{"formula": "amorphous HfO2 with 6.7 F atoms/nm²", "case": "surface Hf atom (bonded to 3 O and 3 F, and to F of the adsorbate; 2.7 Å below the adsorbate-free surface's top heavy atom) beside intact adsorbed XeF2, coverage 0.84 per nm²", "xc": "r2SCAN+rVV10", "remark": "one small patch, and a learned potential made the glass; the surface is metastable, as it has a lower form; at best metastable, as a reacted form is lower", "shortest bond length Hf-O [Å]": 1.97, "longest bond length Hf-O [Å]": 2.04, "shortest bond length Hf-F [Å]": 2.20, "longest bond length Hf-F [Å]": 2.32, "bond length Hf-F (to the adsorbate) [Å]": 2.19}